Crystal & System & Functional & Remark & Result \\
\hline
SiH2I2 on a free-standing MoS2 monolayer & undissociated, 0.72 molecules/nm² & RPBE-D3//r2SCAN+rVV10 & not checked against measurements & binding energy to the surface (negative if bound) -0.51 eV \\
AlHMe2 adsorbed on amorphous SiO2 with 4.1 OH per nm² & undissociated, 0.69 molecules/nm² & r2SCAN+rVV10 & this method missed its lab check; one small patch, and a learned potential made the glass; counts from the monomer, though the vapour can be largely dimers; the surface is metastable, as it has a lower form; at best metastable, as a reacted form is lower in r2SCAN+rVV10 & binding energy to the surface (negative if bound) -1.36 eV \\
SiMe3(NMe2) adsorbed on Si(100)-(2×1), with one NH2 and one H on each dimer, and every NH2 on the same side of the row & coverage 0.85 per nm², intact & RPBE-D3//r2SCAN+rVV10 & not checked against measurements & binding energy to the surface (negative if bound) -0.52 eV \\
SnCl4/hydroxylated m-HfO2(-111), OH density 2.3 nm⁻² terminal and 2.3 nm⁻² bridging & undissociated, 0.76 molecules/nm² & rev-vdW-DF2//r2SCAN+rVV10 & not checked against measurements; a bond of the surface opens & binding energy to the surface (negative if bound) -1.72 eV \\
Ru(EtCp)2 adsorbed on Ru(0001) precovered with 7.5 NH per nm² & slab area 1.59 × 10⁻¹⁴ cm² per cell & rev-vdW-DF2 & this method missed its lab check on clean surfaces & ΔE_ads (negative for stable adsorption) -1.08 eV \\
SiH4 adsorbed on O-precovered Mo(110) with 8.0 O atoms per nm² & slab area 1.12 × 10⁻¹⁴ cm² per cell & optB88-vdW//rev-vdW-DF2 & the same calculation in rev-vdW-DF2 missed its lab check on clean surfaces; the layer rearranges into a higher form than its reference, and a lower one may exist; an adsorbed state may be short-lived; it may split as it lands & ΔE_ads (negative for stable adsorption) -1.70 eV; change in adsorption energy relative to the clean surface (positive = weaker binding) 0.57 eV \\
BCl3 on the (0001) surface of cobalt & - & r2SCAN+rVV10//rev-vdW-DF2 & the same calculation in rev-vdW-DF2 missed its lab check & ΔE_ads (negative for stable adsorption) -1.51 eV; ΔE_f (vs. HCl(g), BH3(g), H2(g)) -3.92 eV \\
cyclo[CH(SiCl3)CHCHCHCH] adsorbed on Ni/Si-terminated NiSi(010) (axes b < a < c) & - & rev-vdW-DF2 & this method missed its lab check & ΔE_ads (negative for stable adsorption) -2.29 eV; energy of formation from HCl(g), SiH4(g), CH4(g) and H2(g) 1.14 eV \\